DFT results

When the removal of one surface atom as AlCl3(g) on rearranged OH-terminated amorphous Al$_2$O$_3$ with 3.6 OH/nm² replaced by Cl (1.11 nm² supercell) is calculated with rev-vdW-DF2//r2SCAN+rVV10 (remark: not checked against measurements; a rebuilt layer, which a real surface needn't reach; an upper bound; one patch of a glass that a learned potential made), the E$_{rem}$, lowest value among the sites found, any ligands sourced from the surface is 4.96 eV.

When the etch step XeF2(g) → F (on 3 Ti) + XeF (on 3 Ti) (XeF2 breaking its Xe-F bond) on adsorbate-free Ti(0001) (1.19 nm² supercell) is calculated with r2SCAN+rVV10 (remark: not checked against measurements; r2SCAN+rVV10's magnetism here may be an artefact), the ΔE from the separated reactants to the product is -5.60 eV.